## decomposition of surface-bound BHF2 to surface-bound BF2 and hydrogen adatom on W(110)
rev-vdW-DF2 results
B-H distance in the transition state (breaking bond): 1.80 Å
magnitude of the transition state's imaginary frequency (rigid slab): 479 cm-1
net Bader charge on the adsorbate in the transition state: -0.82 e
zero-point correction to the forward barrier: -0.10 eV

## β-Ga2O3, N at an interstitial site (N_i), charge 0, spin 1/2, about C1 symmetry, nucleus: O with 3 Ga at 1.83 to 1.97 Å, 3.63 Å from the atom with the most spin
PBEsol on HSE06 geometries results
isotropic ¹⁷O hyperfine coupling a: -10.5 MHz
axial ¹⁷O hyperfine coupling b (A∥ = a + 2b): -2.71 MHz
quadrupole coupling eQVzz/h of ¹⁷O: 4.85 MHz
net spin on the atom (in its Voronoi cell): 0.016 electrons

## isolated neutral Sc–Pt atom pair, ΔE = E_pair − ΣE_atom, lowest electronic state identified
scalar-relativistic r²SCAN results
remark: not checked against measurements
interaction energy (0.3 Å apart): 9250.0 eV
interaction energy (0.35 Å apart): 6199.3 eV
interaction energy (0.4 Å apart): 4256.2 eV
interaction energy (0.45 Å apart): 2993.4 eV
interaction energy (0.5 Å apart): 2161.7 eV
interaction energy (0.6 Å apart): 1200.6 eV

## isolated neutral V–Rh atom pair, lowest-energy electronic state found
scalar-relativistic r²SCAN results
highest occupied orbital energy (0.25 Å apart): -4.39 eV
highest occupied orbital energy (0.3 Å apart): -7.58 eV
highest occupied orbital energy (0.35 Å apart): -6.70 eV
highest occupied orbital energy (0.4 Å apart): -5.44 eV
highest occupied orbital energy (0.45 Å apart): -2.94 eV
highest occupied orbital energy (0.5 Å apart): -3.04 eV

## Al7GaN8 (space group No. 8), substitutional Fe on the Ga site (FeGa), alloy with ordered site occupancies
r²SCAN with HSE06 band edges results
remark: such peaks were too low in GaN; this method missed its lab check on levels
emission peak if radiative (hole capture at charge -1): 3.06 eV

## O vacancy with added H near the interface of SiO2 on the polar faces of GaN, a-SiO2/GaN(0001) Ga-face, interface 1, 0.7 Å into the a-SiO2
HSE results
remark: one site in one model; the passivant doesn't stay bonded at the defect; not checked against measurements
binding energy (positive if bound) relative to a free H atom (Fermi level at the VBM of GaN): 3.79 eV

## the gas-phase reaction RhCp(CO)(NMe3) → RhCp(NMe3) + CO
a collision-limit estimate on PBE0-D3(BJ) results
remark: not checked against measurements
log10 of an upper bound on the high-pressure rate constant in s⁻¹ (200 °C): -5.5
log10 of an upper bound on the high-pressure rate constant in s⁻¹ (300 °C): -1.2
log10 of an upper bound on the high-pressure rate constant in s⁻¹ (400 °C): 1.9

## InGaZnO4 in a low-density amorphous state at 5.24 g/cm³, In atom (with a share of the trapped electrons; neighbours O at 2.15, 2.26 and 2.30 Å; nearest metal In at 2.97 Å; 2.27 Å from the defect) at an O vacancy holding one H (charge -1; as H on metal; the missing O was bonded to 2 In and 2 Zn; nearest metals Zn at 2.1 Å, In at 2.2 Å, In at 2.3 Å, Zn at 2.3 Å and Ga at 3.4 Å)
HSE06 ΔSCF on r²SCAN geometries results
remark: not checked against measurements; a learned potential made the glass; it may ionize in a larger cell; metals trap two of the electrons, and in HSE06 such forms are almost never as stable as charge +1; without the cell's charged background, about 0.2 eV higher per unit of positive charge
core-level In 3d binding-energy shift (relative to its element's mean in the defect-free film): -0.29 eV

## diamond cubic Si (space group Fd-3m), Zn on Si's site, net spin 2 μB at charge 0 and 1 μB at charge -1
HISS results
remark: the spin is unsure; such values missed their lab check
vertical emission energy if radiative (electron capture at charge 0): 0.79 eV
vertical photoionization energy (electron release from charge -1): 1.14 eV
vertical emission energy if radiative (hole capture at charge -1): 0.28 eV
vertical photoionization energy (hole release from charge 0): 0.63 eV

## non-polar orthorhombic (Pbcn) Hf0.5Zr0.5O2 with Ce on 6.25% of the cation sites, clamped to the polar phase's (111) plane at +2% biaxial strain, in its own lowest orientation, one quasi-random Hf15Zr15Ce2O64 cell
HSE06 on r²SCAN+rVV10 geometries results
remark: not checked against measurements
theoretical band gap (counting any defect levels): 4.02 eV

## In-terminated InP(001)/Al2O3 heterostructure, O atom (bonded to 1 Al at 1.75 Å and 2 In at 2.05 to 2.09 Å; 0.3 Å into the InP from the interface) in a stack
HSE06 ΔSCF results
remark: atoms' shifts narrowly missed their lab check; one small model of the interface; includes this model's interface dipole
core-level O 1s binding-energy shift (relative to the mean line inside the amorphous Al2O3): -0.75 eV

## α-quartz O2Si, substitutional Ge on the Si site neighboring interstitial O (Ge_Si–O_i), charge +2, spin 1, about C1 symmetry, nucleus: O with 2 Si at 1.61 to 1.62 Å, 2.81 Å from the atom with the most spin
PBEsol on HSE06 geometries results
isotropic ¹⁷O hyperfine coupling a: -1.01 MHz
axial ¹⁷O hyperfine coupling b (A∥ = a + 2b): -1.98 MHz
quadrupole coupling eQVzz/h of ¹⁷O: -5.05 MHz
net spin on the atom (in its Voronoi cell): 0.021 electrons

## aqueous [Ni(C6H4O2)(OH)(H2O)3]⁻ ion, octahedral, triplet, ligand bound by 2 phenolic O; ligand, in any protonation state: catecholate
ωB97M-V/SMD//B3LYP-D4 with 12 explicit outer waters results
total intrinsic atomic orbital charge on the outer waters: -0.40 e

## gaseous SiH(vinyl), name: hydrido(vinyl)silicon
binary-encounter-Bethe (BEB) theory on Hartree-Fock orbitals with an ωB97M-V threshold results
remark: not checked against measurements
total electron-impact ionization cross section at 70 eV: 9.05 Å²
total electron-impact ionization cross section at 100 eV: 8.47 Å²
total electron-impact ionization cross section at 200 eV: 6.37 Å²
total electron-impact ionization cross section at 500 eV: 3.59 Å²
total electron-impact ionization cross section at 1000 eV: 2.14 Å²

## gaseous Mo(NtBu)Cl2, name: (tert-butylimido)dichloromolybdenum
binary-encounter-Bethe (BEB) theory on Hartree-Fock orbitals with an ωB97M-V threshold results
remark: not checked against measurements; Hartree-Fock's electronic state may differ from DFT's
peak total electron-impact ionization cross section: 22.0 Å²
electron energy at the peak of the ionization cross section: 76 eV

## As2Se3 (space group No. 12), substitutional Al on the As site (AlAs), Wyckoff position 4i, 6-fold coordinated by Se at 2.68 Å on average, Δμi = 0 for all elements (elemental references)
r²SCAN+rVV10 with HSE06 band edges results
remark: not checked against measurements
formation energy with Fermi level in mid gap: -2.23 eV
most stable charge with Fermi level in mid gap: 0.00 e

## isolated neutral Na–Mg atom pair, vs. Ecm, classical scattering on the repulsive part of V(r), lowest state found
scalar-relativistic ωB97M-V results
remark: not checked against measurements
momentum-transfer cross section (at 100 eV): 2.31 Å²
momentum-transfer cross section (at 300 eV): 1.26 Å²
momentum-transfer cross section (at 1000 eV): 0.498 Å²
momentum-transfer cross section (at 3000 eV): 0.199 Å²

## isolated neutral Kr–Ru atom pair, lowest-lying state found, taken as positive with the positive pole at Ru
scalar-relativistic r²SCAN results
dipole moment (2.4 Å apart): -2.84 D
dipole moment (2.6 Å apart): -2.38 D
dipole moment (2.8 Å apart): -1.91 D
dipole moment (3 Å apart): -1.47 D
dipole moment (3.25 Å apart): -1.01 D

## antipolar orthorhombic (Pbca) Hf0.5Zr0.5O2, clamped to the polar phase's (111) plane at +3% biaxial strain, in its own lowest orientation, one quasi-random Hf16Zr16O64 cell
GGA-PBEsol results
remark: not checked against measurements
shortest edge of the pseudocubic cell: 5.084 Å
middle edge of the pseudocubic cell: 5.113 Å
longest edge of the pseudocubic cell: 5.299 Å

## gaseous GaH(NH3), name: amminehydridogallium
ωB97X-D3(BJ) results
Hirshfeld charge on the Ga atom: 0.03 e
Hirshfeld charge on the lone H on the central Ga: -0.23 e
Hirshfeld charge on the ammine ligand: 0.20 e

## the aqueous reaction HF + GeH(OH)(SiH3)2 → H2 + GeF(OH)(SiH3)2, undissociated molecules at 1 mol/L in pure water, no explicit solvent
DLPNO-CCSD(T)/CBS//B3LYP-D4 plus ωB97M-V/SMD solvation results
remark: checked against only a few measurements; the continuum hydrates HF too weakly
Gibbs energy of reaction at 25 °C: -39.5 kJ/mol

## Br2Zr (space group No. 148)
rev-vdW-DF2 results
remark: has imaginary modes; open d shells are described poorly without a U
highest phonon frequency, without LO-TO splitting: 237 cm-1
zero-point energy: 0.023 eV/atom
vibrational entropy at 298 K per mole of formula units: 124.7 J/(mol K)

## decomposition of surface-bound SiHN(CH3)2 to surface-bound SiN(CH3)2 and hydrogen adatom on Mo(111)
r²SCAN+rVV10//rev-vdW-DF2 results
remark: not checked against measurements
reaction energy (each species adsorbed separately): -0.28 eV

## amorphous In-Ga-O with In:Ga = 1:5, random atom, pristine structure
r²SCAN ΔSCF results
remark: not checked against measurements; a learned potential made the glass
core-level In 3d binding-energy shift (relative to its element's mean in the defect-free film, highest of 4 sites): 0.38 eV
scatter (1σ) of the core-level In 3d binding-energy shift (over 4 sites): 0.34 eV
core-level O 1s binding-energy shift (relative to its element's mean in the defect-free film, mean over 16 sites): -0.08 eV
core-level O 1s binding-energy shift (relative to its element's mean in the defect-free film, lowest of 16 sites): -0.88 eV
core-level O 1s binding-energy shift (relative to its element's mean in the defect-free film, highest of 16 sites): 0.76 eV
scatter (1σ) of the core-level O 1s binding-energy shift (over 16 sites): 0.40 eV